Calculated properties

compound  symmetry  functional  result
V12InAl3  Pmmm  r2SCAN with spin–orbit coupling  magnetic anisotropy constant 0.033 MJ/m³; magnetic anisotropy energy 0.0041 meV per magnetic atom
Y2FeNi9  Cmmm  r2SCAN with spin–orbit coupling  magnetic anisotropy constant 0.061 MJ/m³; magnetic anisotropy energy 0.020 meV per magnetic atom; magnetic anisotropy field 0.35 T; magnetic hardness parameter 0.62; bound on the energy product 39 kJ/m³
Nb2Mn3Ru  P63/mmc  r2SCAN with spin–orbit coupling  magnetic anisotropy constant 0.12 MJ/m³; magnetic anisotropy energy 0.022 meV per magnetic atom
AlNiPt6  Fmmm, orthorhombic  r2SCAN with spin–orbit coupling  magnetic anisotropy constant 5.21 MJ/m³; magnetic anisotropy energy 3.8 meV per magnetic atom; magnetic anisotropy field 65 T; magnetic hardness parameter 12.71; bound on the energy product 8 kJ/m³
Fe3Ge  I4/mmm, tetragonal  r2SCAN with spin–orbit coupling  magnetic anisotropy constant 1.32 MJ/m³; magnetic anisotropy energy 0.13 meV per magnetic atom; magnetic anisotropy field 1.8 T; magnetic hardness parameter 0.70; bound on the energy product 671 kJ/m³
Ni4Au  I4/m  r2SCAN with spin–orbit coupling  magnetic anisotropy constant 1.14 MJ/m³; magnetic anisotropy energy 0.11 meV per magnetic atom; magnetic anisotropy field 5.1 T; magnetic hardness parameter 2.13; bound on the energy product 63 kJ/m³
CoNi2PtN  P4/mmm  r2SCAN with spin–orbit coupling  magnetic anisotropy constant 2.80 MJ/m³; magnetic anisotropy energy 0.32 meV per magnetic atom; magnetic anisotropy field 10 T; magnetic hardness parameter 2.71; bound on the energy product 95 kJ/m³
SrCo4Zn8  I4/mmm  r2SCAN with spin–orbit coupling  magnetic anisotropy constant 0.27 MJ/m³; magnetic anisotropy energy 0.080 meV per magnetic atom; magnetic anisotropy field 2.0 T; magnetic hardness parameter 1.75; bound on the energy product 22 kJ/m³